Calculated properties

Formula  Symmetry  Case  Theory  Result
AuZn5  Cmmm, no. 65  -  OFR2  formation energy from the elements -0.1 eV atom⁻¹
HfSnO4  I-4m2  -  HSE06  calculated band-gap energy 4.9 eV
Ag4CuCl5  R3m  +0.8% biaxial strain in the (0001) plane  HSE06  calculated band-gap energy 2.1 eV
Co2Ag2Cu3  Cm, no. 8  -  HSEsol  total magnetic moment per atom 0.6 μB/atom